First-principles data

We ran PET-OMat-S+D3(BJ) (machine-learned potential) on As1 I1 Te1 (P21/m, No. 11) and found that its volume is 32.0 A^3/atom.

We ran r²SCAN+rVV10 on Cu3 Mo3 Rh2 (R32, No. 155) and found that its formation energy is 0.17 eV per atom.